{"formula": "monoclinic Ga2O3", "case": "O-site F adjacent to a Ga vacancy (F_O–V_Ga), Ga site with 4 O neighbours at a mean 1.84 Å and O site with 3 Ga neighbours at a mean 1.91 Å, magnetic moment 3 μ_B at q = +1 and 2 μ_B at q = 0, metastable configuration at q = +1", "xc": "DD-r²SCAN", "remark": "such barriers missed their lab check, and real ones can be far lower", "Marcus electron-capture barrier, q = +1 [eV]": 1.46}
{"formula": "silicon (100) surface in the 2×1 reconstruction with one hydrogen atom at each end of every dimer", "case": "etch step (*Si)2(*SiH)Si(NH2) + HCl(g) → (*Si)2SiCl(NH2) + *SiH2 (HCl breaking the Si-Si dimer bond), simulation cell of 1.18 nm²", "xc": "HSE06-D3(BJ)//r²SCAN+rVV10", "remark": "not checked against measurements; a proton is already shared or passed in the adsorbed state", "reactant adsorption energy (negative if bound) [eV]": -0.68}
{"formula": "Zr on the Hf sublattice at the 180° domain boundary on (110) in polar orthorhombic HfO2 (Pca2_1, No. 29)", "case": "tetragonal pattern reversed, polar layers in register, charge 0, defect at (0, 0, 0) in the non-polar parent cell, one defect per 73 Å² of wall", "xc": "LDA on r²SCAN+rVV10 geometries", "remark": "not checked against measurements", "Eb to the domain wall (positive if attractive) [eV]": 0.001, "absolute difference in defect energy between the two domains [eV]": 0.000}
{"formula": "clean anatase TiO2(101)", "case": "reaction SiCl4 → SiCl3* + Cl* (dissociative adsorption), in-plane supercell area of 1.16 nm²", "xc": "HSE06-D3(BJ)//r²SCAN+rVV10", "remark": "r2SCAN+rVV10 missed its lab check on barriers; a barrierless path may exist", "intrinsic activation energy (adsorbed state to transition state) [eV]": 0.25, "ΔETS (vs. separated reactants) [eV]": -0.58, "reverse barrier [eV]": 1.20, "overall barrier height, max(Ej − Ei) over all states i and later states j [eV]": 0.25}
{"formula": "heterobilayer of SnSSe atop ZrSe2 obtained from AbC CbA stacking by shifting the upper layer 7/12 of the cell's long diagonal, Se-Sn-S from the bottom", "case": "sites lettered from the bottom, anions upper-case, strained to a shared lattice, AbC AcB at 1/3", "xc": "r²SCAN+rVV10", "remark": "not checked against measurements", "energy difference relative to the AbC AcB stacking configuration [meV per unit cell]": 20.18, "distance from the top atomic plane of the lower layer to the bottom atomic plane of the upper layer [angstrom]": 3.255, "ΔV (top vacuum − bottom vacuum) [mV]": -309.5}
{"formula": "thermal ALD of Ir on Ir(100) from Ir(acac)3, then CH3OH", "case": "doses: 10 Pa for 2 s then 100 Pa for 10 s, with 5 s purges, acac: acetylacetonate", "xc": "a mean-field microkinetic model on r²SCAN+rVV10//rev-vdW-DF2 (worse than guessing on published processes)", "remark": "this model missed its lab check; the model has no sink for the precursor's carbon, so any that stays limits growth; saturation is unsure, as dense layers rebuild the surface; no growth of Ir, with solid C favoured; that may be false, as this functional puts deposition too far uphill", "net per-cycle Ir growth at 100 °C [atoms/nm²]": 0.00, "net per-cycle Ir growth at 200 °C [atoms/nm²]": 0.00, "net per-cycle Ir growth at 300 °C [atoms/nm²]": 0.00, "net per-cycle Ir growth at 400 °C [atoms/nm²]": 0.00}
{"formula": "normal near-interface Si-Si bond with N introduced at the site in model 3 of the SiO2/Si(001) stack", "case": "in the silicon, 1.6 Å away from interface 1", "xc": "HSE", "remark": "one site in one model; a metastable level; its rebonding leaves an atom further out short of a bond; this method missed its lab check", "E(0/-1) − EV, with EV of Si [eV]": 0.71}
{"formula": "4-atom Bi cluster on the β-Si3N4(10-10) surface terminated by 4.5 NH2 and 4.5 NH per nm²", "case": "minimum-energy surface-parallel geometry", "xc": "r²SCAN+rVV10", "shortest Bi-Bi internuclear distance in the cluster [angstrom]": 2.90, "nearest-neighbor distance to a surface N atom [angstrom]": 2.52, "sum of the Bader charges of the cluster atoms [e]": -0.05, "sum of the Hirshfeld spin moments of the cluster atoms [μ_B]": 0.0, "adhesion energy of the cluster to the support, without cluster relaxation energy (positive = attractive) [eV]": 1.41}
{"formula": "hydroxylated α-Al2O3(1-102), with 4.1 terminal OH and 4.1 bridging OH per nm², after adsorbing 0.8 HCl per nm²", "case": "removal of one surface atom as H2O(g), surface area of 1.22 nm² per cell", "xc": "r²SCAN+rVV10", "remark": "not checked against measurements; an upper bound; the starting surface has a lower form", "minimum removal energy over the sites sampled, any ligands coming from the surface [eV]": 1.83}
{"formula": "polar orthorhombic (Pca21) Hf0.5Zr0.5O2 with La on 3.12% of the cation sites and P on 3.12% of the cation sites", "case": "stress-free, one quasi-random Hf15Zr15LaPO64 cell, uniform polarization reversal with the polar and spacer layers swapping roles", "xc": "HSE06 on r²SCAN+rVV10 geometries", "computed band-gap energy (at the transition state) [eV]": 5.55}
{"formula": "substitutionally Al-doped Σ5 (310)[001] symmetric tilt GB in fcc Cu", "case": "one aluminum atom for every 0.20 nm² of grain boundary, elongated normal to it at 0 K with transverse dimensions constrained, 40-site bicrystal of least width 3.6 Å, boundaries separated by 12 Å, strain based on the clean bicrystal's length, positive values tensile", "xc": "RPBE", "remark": "not fully relaxed", "stress along the loading direction at 16.5% strain [GPa]": 9.1, "stress along the loading direction at 18% strain [GPa]": 9.0, "stress along the loading direction at 21% strain [GPa]": 9.0, "stress along the loading direction at 24% strain [GPa]": 8.6}
{"formula": "a-InGaZnO4 with OH coverage of 6.9 nm⁻²", "case": "Si atom (in Cl2Si; bonded to 2 Cl, and to 2 O of the surface) of the adsorbed product of the step O-H* + O-SiCl3* → (O)2SiCl2* + HCl (earlier: SiCl4 binds at O-H and loses Cl as HCl), coverage = 0.86/nm2", "xc": "PBEsol ΔSCF on r²SCAN+rVV10 geometries", "remark": "its lab check passed, but had no case like this; one small patch, and a learned potential made the glass; the surface is metastable, as it has a lower form; the product may have lower forms", "Si 2p3/2 binding energy (referenced to the vacuum level of the adsorbate-free surface, calibrated to one measured line) [eV]": 107.18}
{"formula": "transition state in the aqueous cleavage of the Hf-O bond of Hf(OSiH3)2(OH)-OSiH3 (a cluster model of a silicate of Hf) by water", "case": "3 further explicit waters, in pure water, hydrolysis; at this point: Hf-O breaks", "xc": "ωB97M-V/SMD//B3LYP-D4", "WBI of the Hf–O bond to the leaving group": 0.04, "partial charge on the central Hf from IAO population analysis [e]": 1.77, "IAO charge on the leaving O [e]": -0.89}
{"formula": "NV", "sg": "P-6m2", "case": "Sn diffusing by the vacancy mechanism, substituting for V, as a complex with a vacant V site", "xc": "RPBE on r²SCAN geometries", "remark": "not checked against measurements; a structure wasn't relaxed in its final electronic state; activation energies built on it missed their lab check", "migration energy in the (001) plane [eV]": 2.56, "upper limit on the migration energy for diffusion in all three dimensions [eV]": 2.77, "maximum saddle-point energy of the dopant-moving jumps, with the lowest dopant–vacancy pair as zero [eV]": 1.40}
{"formula": "amorphous Ga-Zn mixed oxide with a molar Ga-to-Zn ratio of 2:1", "case": "O atom (bonded to 2 Ga and 1 Zn; 3.58 Å from the defect) at interstitial H (charge -1; as H on metal; nearest metals Ga at 1.5 Å, Zn at 2.4 Å, Ga at 2.5 Å, Ga at 2.9 Å and Ga at 3.3 Å)", "xc": "LAK on r²SCAN geometries", "remark": "such values missed their lab check; a learned potential made the glass; usually not the lowest form at this charge", "¹⁷O quadrupole coupling C_Q (eQV_zz/h) [MHz]": 2.97}
{"formula": "O-adsorbed Ag(100) (θ = 3.0 O/nm², initially adsorbate-free surface)", "case": "reaction 1/2 O2(g) → O(surface), surface area of 1.33 nm² per cell", "xc": "r²SCAN+rVV10", "remark": "this method missed its lab check", "integral reaction energy at this coverage, averaged from zero coverage [eV]": -1.03, "mean reaction energy between 0.8 nm⁻² and this coverage [eV]": -1.04}
{"formula": "PtSSe (S-Pt-Se from the bottom) on SnS2 bilayer sliding from AbC AbC to AbC BcA stacking", "case": "stacking notation starts at the bottom, capitals mark anions, common in-plane lattice imposed on the layers", "xc": "rev-vdW-DF2", "remark": "not checked against measurements; sensitive to the choice of valence shells", "Eb (AbC AbC) [meV/Å²]": 19.99, "sliding activation energy out of AbC AbC stacking [meV per unit cell]": 30.48, "sliding energy barrier per unit area, starting from AbC AbC stacking [meV/Å²]": 2.640, "energy barrier for sliding out of AbC BcA stacking [meV per unit cell]": 18.28, "interlayer shear strength τs out of AbC AbC stacking [MPa]": 626}
{"formula": "α-quartz GeO2", "sg": "P3_121", "case": "Ge-site Si (Si_Ge), charge 0, C2 symmetry, local vibrational mode: the 6th highest of 10, in a phonon gap", "xc": "r²SCAN", "kinetic energy distribution (KED) fraction for the Si atom in the defect": 0.34, "proportion of the vibrational mode's kinetic energy carried by an O neighbour 1.63 Å away from the Si of the defect (greater share of 2 such neighbours)": 0.22, "mode kinetic energy fraction on O at 1.63 Å from the defect Si atom (lower value of 2 such neighbors)": 0.20, "mode kinetic energy fraction on the larger contributor of 2 nearby Ge atoms": 0.07, "fraction of the mode's kinetic energy on a nearby Ge atom (smaller contribution of 2 such atoms)": 0.07, "angle of the mode eigenvector to the crystallographic c axis at the defect's silicon atom [°]": 3}
{"formula": "monoclinic HfO2", "sg": "P21/c", "case": "F on O's site next to Sr on Hf's site, charge 0, spin 1/2, on the O site with 3 Hf at a mean 2.08 Å, about C1 symmetry, nucleus: Hf with 7 O at 2.02 to 2.43 Å, 2.03 Å from the atom with the most spin", "xc": "DD-PBE0 on HSE06 geometries", "remark": "this charge is never the stable one; the isotropic part lacks core polarization", "¹⁷⁷Hf Fermi contact hyperfine interaction [MHz]": -23.6, "¹⁷⁷Hf dipolar HFC A_dip (A∥ = A_iso + 2A_dip) [MHz]": -0.91}
{"formula": "clean cobalt (0001) surface", "case": "reaction NMe2* → MeN=CH2* + H* (ligand's decomposition on a metal; following HNMe2 → NMe2* + H), A = 0.84 nm² per surface cell", "xc": "r²SCAN+rVV10", "remark": "not checked against measurements", "reaction energy (ΔE_rxn) [eV]": 0.02, "E_rxn to the product, at the best site located [eV]": -0.23}
{"formula": "NH2NH adsorbed on the (10-15) surface of Ru precovered with 1.2 chd per nm²", "case": "1.69 nm² cell, chd: 1,3-cyclohexadiene", "xc": "RPBE//rev-vdW-DF2", "remark": "the same calculation in rev-vdW-DF2 missed its lab check on clean surfaces", "E_f (vs. NH3(g), H2(g)) [eV]": 1.11}
{"formula": "bare α-quartz SiO2(0001), closed by siloxane bridges", "case": "reaction SiH(NMe2)3 → SiH(NMe2)2* + NMe2* (dissociative adsorption), 1.44 nm² cell", "xc": "r²SCAN+rVV10", "out-of-plane dipole moment change per cell from the starting surface to the transition state (outward positive) [e Å]": 0.58}
{"formula": "HfF4/NH3/H2 thermal ALD of HfN (dosed in that order) on Hf/N-terminated HfN(100)", "case": "doses: 10 Pa for 2 s then 100 Pa for 10 s then 100 Pa for 10 s, with 5 s purges", "xc": "a mean-field microkinetic model on RPBE//rev-vdW-DF2 (worse than guessing on published processes)", "remark": "this model missed its lab check; the model lacks some of a nitride's states, so a lack of growth may be false; no growth of HfN; that may be false, as this functional puts deposition too far uphill", "net per-cycle Hf growth at 400 °C [atoms/nm²]": 0.00, "net per-cycle N growth at 400 °C [atoms/nm²]": 0.00}
{"formula": "amorphous In-Ga mixed oxide with a molar In-to-Ga ratio of 1:2", "case": "O atom (bonded to 1 In and 2 Ga at 1.84 to 2.13 Å), pristine, quenched model 6", "xc": "HSE06 on r²SCAN geometries", "remark": "such values missed their lab check; a learned potential made the glass", "¹⁷O quadrupole coupling C_Q (eQV_zz/h) [MHz]": 5.38}
{"formula": "IrO2", "sg": "P42/mnm", "case": "Ar migration by the interstitial mechanism, in the fastest direction, along [001], under 1 bar of Ar, as if the solution stayed dilute and no compound formed", "xc": "PBEsol + harmonic transition-state theory on rescaled r²SCAN geometries and vibrations", "remark": "not checked against measurements; the small cell strains the saddle, raising its energy", "common logarithm of the permeability coefficient in atoms per metre per second at 100 °C": -105.8, "common logarithm of the permeability coefficient in atoms per metre per second at 400 °C": -52.0, "common logarithm of the permeability coefficient in atoms per metre per second at 800 °C": -27.1}
{"formula": "RuO2", "sg": "P42/mnm", "case": "rutile-type structure, in shear on (010) along [001], other stresses relaxed", "xc": "r²SCAN", "remark": "run without spin, though a magnetic state lies lower at the highest stress; past the first instability in r2SCAN", "shear stress (true) at 26.2% applied shear strain [GPa]": 28.4, "shear stress (true) at 27.1% applied shear strain [GPa]": 28.7}
{"formula": "reaction Cu(P(CH3)3)(Cp)* → Cu(Cp)* + P(CH3)3* on Al-terminated θ-CuAl2(001) precovered with 21.9 Cu per nm²", "case": "in-plane cell area 1.83 nm²", "xc": "harmonic transition-state theory on r²SCAN+rVV10//rev-vdW-DF2", "remark": "the same calculation in rev-vdW-DF2 missed its lab check on clean surfaces' barriers; an adsorbate's ring lies on the surface, and has nearly left its metal; it may split as it lands; the layer has a lower arrangement that the search missed; the layer is metastable; may be too fast, as any rise to the separated fragments isn't counted", "base-10 logarithm of the forward reaction rate constant in s⁻¹ at 200 °C": 10.7, "base-10 logarithm of the forward reaction rate constant in s⁻¹ at 300 °C": 11.0, "base-10 logarithm of the forward reaction rate constant in s⁻¹ at 400 °C": 11.2}
{"formula": "GeH2(OH)-GeH3 as a germanium cluster model, Ge-Ge bond oxidized by H2O2(aq) with NH3(aq)", "case": "1 mol dm⁻³ preassociated etchant, 3 further water molecules treated explicitly, oxidation in one elementary step", "xc": "PBE0-D3(BJ)/SMD//B3LYP-D4", "remark": "this method missed its lab check; the change with temperature is unreliable; ωB97M-V's barriers for Ge and SiGe are far above those from measured etch rates", "log₁₀(k_TST/s⁻¹) per bond (80 °C, [preassociated etchant] = 1 M)": -3.4}
{"formula": "C at an interstitial site near the interface between (1-100)-oriented 4H-SiC and its SiO2 overlayer", "case": "1.1 Å into the amorphous SiO2 from interface 1, bonded to 1 C + 1 O at charge +2, bonded to 1 O at charge -2, Fermi level at the VBM of 4H-SiC, against graphite", "xc": "HISS", "remark": "one site in one model; includes a wider rearrangement of the stack; its rebonding leaves an atom further out short of a bond; not checked against measurements", "formation energy (q = +1) [eV]": -0.65, "formation energy (q = 0) [eV]": 1.29, "formation energy (q = -1) [eV]": 4.35, "formation energy (q = -2) [eV]": 8.24}
{"formula": "the aqueous cleavage of the Si-N bond of Si(CH2SiH3)(OH)2-NHSiH3 (a cluster model of SiCN) by H2F3⁻", "case": "3 further explicit waters, etchant at 1 mol/L, associative path", "xc": "ωB97M-V/C-PCM//B3LYP-D4", "remark": "this method missed its lab check; the change with temperature is unreliable; ωB97M-V's Si-N barriers are far below those from measured etch rates", "log₁₀(k_TST/s⁻¹) per bond (80 °C, [etchant] = 1 M)": 1.6}
{"formula": "cubic SrTiO3 (Pm-3m) with Mo on 6.25% of the Ti sites (1.0×10²¹ cm⁻³)", "case": "periodic array of neutral dopants, at the undoped r2SCAN lattice, site symmetry m-3m, no spin-orbit coupling", "xc": "LAK on r²SCAN geometries", "remark": "not checked against measurements; another form is close in energy, and other methods may prefer it; its carriers are neither clearly free nor bound", "doping-induced valence band edge shift (aligned at the host cores) [eV]": -0.050, "spectral weight retained by the valence band edge [%]": 99, "Mo contribution to the valence band maximum [%]": 0.0, "VB edge exchange splitting (minority spin minus majority spin) [eV]": -0.002}
{"formula": "4H-CSi", "sg": "P6_3mc", "case": "Si-site Mg adjacent to an O interstitial defect (Mg_Si–O_i), 4H polytype, charge +1, spin 1/2, on the quasi-cubic site of Si, about C1 symmetry, nucleus: Mg with 1 O at 1.99 Å and 4 C at 2.02 to 2.46 Å, part of the defect, 2.1 Å from the atom with the most spin", "xc": "r²SCAN on HSE06 geometries", "e²qQ/h for ²⁵Mg [MHz]": -17.2, "spin-up minus spin-down electron count in the atom's Voronoi cell [electrons]": 0.057}